First-principles data

formula  system  theory  length of lattice vector a [Å]  c [Å]  mean dopant-site bond length (CN = 6) [Å]  relative change in mean atomic volume [%]
ferroelectric LiNbO3  nickel incorporated on the lithium sublattice, sublattice concentration 1/8  DFT (r2SCAN)  5.138  13.92  2.084  0.287